| formula | method | remark | result |
|---|---|---|---|
| scandium tantalate (110) [P2/c]/lead sulfide (110) [Fm-3m] | r2SCAN+rVV10 with HSE06 band edges | - | E_v(film) - E_v(substrate) -3.44 eV |
| bismuth scandate (010) [Cc]/silicon nitride (10-10) [P31c] | r2SCAN+rVV10 with HSE06 band edges | - | E_v(film) - E_v(substrate) -0.28 eV; E_c(film) - E_c(substrate) -2.84 eV |
| CdZnTe₂(100) [P-4m2] [zincblende (110)]/boron nitride (110) [F-43m] | r2SCAN+rVV10 with HSE06 band edges | - | E_v(film) - E_v(substrate) 2.47 eV; E_c(film) - E_c(substrate) -1.80 eV |
| AlInP₂(100) [P-4m2] [zincblende (110)]/germanium(110) [Fd-3m] | HSE06 hybrid DFT | not checked against measurements | E_v(film) - E_v(substrate) -1.28 eV; E_c(film) - E_c(substrate) 0.19 eV |
| boron phosphide (111)A [F-43m]/gallium nitride (111)B [F-43m], lattice match 4 | HSE06 hybrid DFT | not checked against measurements | E_v(film) - E_v(substrate) 2.13 eV; E_c(film) - E_c(substrate) 1.06 eV |
| Fm-3m CrN(100) on I41/amd HfSiO4(110) | r2SCAN+rVV10 with HSE06 band edges | - | E_v(film) - E_v(substrate) 3.20 eV; E_c(film) - E_c(substrate) -2.47 eV |
| zinc silicon arsenide (100) [I-42d]/strontium bismuth tantalate (100) [Cmc2₁] | r2SCAN+rVV10 with HSE06 band edges | - | E_v(film) - E_v(substrate) 2.25 eV; E_c(film) - E_c(substrate) 0.21 eV |
| zirconia(001) [P4₂/nmc]/Rb₂Se₃(010) [Cmc2₁] | r2SCAN+rVV10 with HSE06 band edges | - | E_v(film) - E_v(substrate) -2.86 eV; E_c(film) - E_c(substrate) 1.29 eV |
| copper indium diselenide (110) [I-42d]/gallium arsenide (110) [F-43m] | r2SCAN+rVV10 | - | E_v(film) - E_v(substrate) 0.10 eV |
| tin dioxide (100) [P4₂/mnm]/magnesium fluoride (110) [P4₂/mnm] | r2SCAN+rVV10 with HSE06 band edges | - | E_v(film) - E_v(substrate) 2.06 eV; E_c(film) - E_c(substrate) -4.72 eV |
| lead titanate (100) [P4mm]/gallium antimonide (110) [F-43m] | r2SCAN+rVV10 with HSE06 band edges | - | E_v(film) - E_v(substrate) -1.96 eV; E_c(film) - E_c(substrate) 0.29 eV |
| silver gallium selenide (110) [I-42d]/cadmium germanium arsenide (110) [I-42d], lattice match 3 | r2SCAN+rVV10 with dielectric-dependent hybrid r2SCAN band edges | this method missed its lab check | E_v(film) - E_v(substrate) -0.77 eV; E_c(film) - E_c(substrate) 0.38 eV |
| zinc fluoride (110) [P4₂/mnm]/calcium fluoride (110) [Fm-3m] | r2SCAN+rVV10 with HSE06 band edges | - | E_v(film) - E_v(substrate) 0.50 eV; E_c(film) - E_c(substrate) -2.84 eV |
| beryllium telluride (100) [F-43m]/zinc tin phosphide (100) [I-42d], lattice match 2 | r2SCAN+rVV10 with dielectric-dependent hybrid r2SCAN band edges | not checked against measurements | E_v(film) - E_v(substrate) -0.41 eV; E_c(film) - E_c(substrate) 0.54 eV |
| platinum(II) sulfide (101) [P4₂/mmc]/Gd₃GaO₆(110) [Cmc2₁] | r2SCAN+rVV10 with HSE06 band edges | 4f levels left out | E_v(film) - E_v(substrate) 1.92 eV; E_c(film) - E_c(substrate) -1.84 eV |
| P-3m1 BaMg2Bi2(10-11) on Pmn21 Cu2ZnSiS4(010) | r2SCAN+rVV10 with HSE06 band edges | - | E_v(film) - E_v(substrate) 2.08 eV; E_c(film) - E_c(substrate) -0.05 eV |
| AlGaAs₂(112) [P-4m2] [zincblende (110)]/cadmium silicon arsenide (110) [I-42d], lattice match 3 | r2SCAN+rVV10 with HSE06 band edges | not checked against measurements | E_v(film) - E_v(substrate) -0.08 eV; E_c(film) - E_c(substrate) 0.22 eV |
| R-3m RbErS2(0001) on I41/a SrMoO4(112) | r2SCAN+rVV10 with HSE06 band edges | 4f levels left out | E_v(film) - E_v(substrate) 4.44 eV; E_c(film) - E_c(substrate) 2.43 eV |
| KLaTe₂(10-14) [R-3m]/aluminum tantalate (010) [Pbcn] | r2SCAN+rVV10 with HSE06 band edges | - | E_v(film) - E_v(substrate) 2.84 eV; E_c(film) - E_c(substrate) -0.18 eV |
| lithium iodide (110) [Fm-3m]/zirconium silicate (100) [I4₁/amd] | r2SCAN+rVV10 with HSE06 band edges | - | E_v(film) - E_v(substrate) 2.62 eV; E_c(film) - E_c(substrate) 1.09 eV |
| I-42d CuAlS2(110) on I-43d Bi4Ge3O12(110) | r2SCAN+rVV10 with HSE06 band edges | - | E_v(film) - E_v(substrate) 2.25 eV |
| strontium hafnate (010) [Pnma]/tellurium(10-10) [P3₁21] | r2SCAN+rVV10 with HSE06 band edges | - | E_v(film) - E_v(substrate) -2.50 eV; E_c(film) - E_c(substrate) 2.83 eV |
| I4/mmm Ba2ZnN2(101) on P-1 Fe3Al2Si3(001) | r2SCAN+rVV10 with HSE06 band edges | - | E_v(film) - E_v(substrate) -1.20 eV; E_c(film) - E_c(substrate) -1.02 eV |
| CuBSe₂(101) [I-42d]/boron nitride (110) [F-43m] | r2SCAN+rVV10 with HSE06 band edges | - | E_v(film) - E_v(substrate) 3.10 eV; E_c(film) - E_c(substrate) -0.35 eV |